dissociative electron attachment to gas-phase MoO(NH2)2 yielding Mo(NH2)2⁻ + O by ωB97M-V//ωB97X-D3(BJ) (remark: not checked against measurements; a ground state's spin is unsure) → thermochemical threshold energy at 0 K 5.98 eV
gas-phase dissociative electron attachment e⁻ + SnMe3(OCH2CF3) → SnMe2(OCH2CF3) + CH3⁻ by PBE0-D3(BJ)//ωB97X-D3(BJ) (remark: not checked against measurements) → thermochemical threshold energy at 0 K 2.93 eV
electron-induced dipolar dissociation of gaseous Pt(O2CH)2 into Pt(O2CH)⁺ and O2CH⁻ by B2GP-PLYP-D3(BJ)//ωB97X-D3(BJ) (remark: not checked against measurements) → thermochemical threshold energy at 0 K 9.77 eV
gas-phase dissociative electron attachment e⁻ + CoCp2 → CoCp⁻ + Cp by B2GP-PLYP-D3(BJ)//ωB97X-D3(BJ) (remark: not checked against measurements; a ground state's spin is unsure; a structure keeps a stray imaginary mode) → thermochemical threshold energy at 0 K 2.88 eV
dissociative electron attachment to gas-phase SeHI yielding SeH⁻ + I by PBE0-D3(BJ)//ωB97X-D3(BJ) (remark: not checked against measurements) → thermochemical threshold energy at 0 K -0.30 eV
gas-phase dissociative electron attachment e⁻ + Zr(MeCp)2Me(OMe) → Zr(MeCp)2(OMe)⁻ + CH3 by B2GP-PLYP-D3(BJ)//ωB97X-D3(BJ) (remark: not checked against measurements) → thermochemical threshold energy at 0 K 2.37 eV
the gas-phase dissociative ionization e⁻ + SiMeI2 → SiI2 + CH3⁺ + 2 e⁻ by r²SCAN-D4//ωB97X-D3(BJ) (remark: not checked against measurements) → thermochemical threshold energy at 0 K 12.32 eV
the gas-phase dissociative ionization e⁻ + InMe2(CF3) → InMe2⁺ + CF3 + 2 e⁻ by ωB97M-V//ωB97X-D3(BJ) (remark: not checked against measurements) → thermochemical threshold energy at 0 K 8.71 eV
the gas-phase dissociative ionization e⁻ + SnMe2Br2 → SnMeBr2 + CH3⁺ + 2 e⁻ by ωB97M-V//ωB97X-D3(BJ) (remark: not checked against measurements) → thermochemical threshold energy at 0 K 12.60 eV
the gas-phase ion-pair formation e⁻ + AlCl(NEt2) → AlCl⁻ + NEt2⁺ (rearranged) + e⁻ by PBE0-D3(BJ)//ωB97X-D3(BJ) (remark: not checked against measurements) → thermochemical threshold energy at 0 K 6.78 eV
ion-pair production in the gas phase (e + W(CO)5(OH2) → CO⁺ + W(CO)4(OH2)⁻ + e) by B2GP-PLYP-D3(BJ)//ωB97X-D3(BJ) (remark: not checked against measurements) → thermochemical threshold energy at 0 K 14.53 eV
gas-phase dissociative ionization e⁻ + MoO2Cl(OiPr) → MoO2Cl + OiPr⁺ (rearranged) + 2 e⁻ by PBE0-D3(BJ)//ωB97X-D3(BJ) (remark: not checked against measurements) → thermochemical threshold energy at 0 K 9.86 eV
gas-phase dissociative electron attachment e⁻ + GaMeEt → GaEt + CH3⁻ by PBE0-D3(BJ)//ωB97X-D3(BJ) (remark: not checked against measurements) → thermochemical threshold energy at 0 K 1.58 eV
the gas-phase dissociative ionization e⁻ + MoCl(NH2) → MoCl⁺ + NH2 + 2 e⁻ by CCSD(T)//ωB97X-D3(BJ) (remark: not checked against measurements) → thermochemical threshold energy at 0 K 11.59 eV
gas-phase dissociative ionization e⁻ + ZnMe(CH2tBu) → Zn(CH2tBu) + CH3⁺ + 2 e⁻ by r²SCAN-D4//ωB97X-D3(BJ) (remark: not checked against measurements) → thermochemical threshold energy at 0 K 13.04 eV
e + MoClBr → Br + MoCl+ + 2e (dissociative ionization, gas phase) by B2GP-PLYP-D3(BJ)//ωB97X-D3(BJ) (remark: not checked against measurements) → thermochemical threshold energy at 0 K 11.43 eV
gas-phase dissociative electron attachment e⁻ + GaH3(py) → GaH2(py)⁻ + H, py: pyridine by ωB97M-V//ωB97X-D3(BJ) (remark: not checked against measurements; a ground state's spin is unsure; spin-contaminated) → thermochemical threshold energy at 0 K 2.83 eV
gas-phase dissociative electron attachment e⁻ + Ru(allyl)Cl(CO)3 → RuCl(CO)3⁻ + allyl by PBE0-D3(BJ)//ωB97X-D3(BJ) (remark: not checked against measurements) → thermochemical threshold energy at 0 K -0.30 eV
gas-phase ion-pair dissociation e⁻ + GeH2Br2 → GeHBr2⁺ + H⁻ + e⁻ by PBE0-D3(BJ)//ωB97X-D3(BJ) (remark: not checked against measurements) → thermochemical threshold energy at 0 K 10.56 eV
dissociative electron capture by gaseous SnClI3 to give SnI3 + Cl⁻ by PBE0-D3(BJ)//ωB97X-D3(BJ) (remark: not checked against measurements) → thermochemical threshold energy at 0 K -0.20 eV
dissociative ionization of gaseous HfF(OH)2 into Hf(OH)2 + F⁺ + 2 e⁻ by electron impact by PBE0-D3(BJ)//ωB97X-D3(BJ) (remark: not checked against measurements) → thermochemical threshold energy at 0 K 24.15 eV
gas-phase dissociative ionization e⁻ + NEt → C2H5⁺ + N + 2 e⁻, parent molecule: ethylnitrene by r²SCAN-D4//ωB97X-D3(BJ) (remark: not checked against measurements) → thermochemical threshold energy at 0 K 11.36 eV
dissociative electron attachment to gas-phase SeOF3 yielding SeOF2⁻ + F by B2GP-PLYP-D3(BJ)//ωB97X-D3(BJ) (remark: not checked against measurements) → thermochemical threshold energy at 0 K -1.25 eV
dissociative electron attachment to gas-phase FeF2 yielding FeF⁻ + F by CCSD(T)//ωB97X-D3(BJ) (remark: not checked against measurements) → thermochemical threshold energy at 0 K 4.36 eV